compound; symmetry; system; functional; volume [Å³ per atom]
Sr3RuO5; Pnma; -; DFT (r2SCAN); 15.6
Cr2VO5; P2/c; -; r²SCAN+U; 10.0
FeAlSb; Ima2; spin-unpolarized; r²SCAN+rVV10; 15.7
Ag3Sn6As; P21/m; -; DFT (r2SCAN); 29.2
K2Mn3AlGe4; P4/nmm; -; DFT (r2SCAN); 21.1
NpPd2Sb; P63/mcm; -; r²SCAN+rVV10; 20.5
PbSi6; Cmmm; -; DFT (r2SCAN); 21.9
SrMo2SnAs6; P-1; -; DFT (r2SCAN); 21.8
Mn2IrO6; C2/m; -; r²SCAN+U; 10.3
Al2IrO5; Pnna; -; DFT (r2SCAN); 9.5
Sn5C; P-1; -; DFT (r2SCAN); 27.7
CrThN2; P4/mmm; -; DFT (r2SCAN); 13.2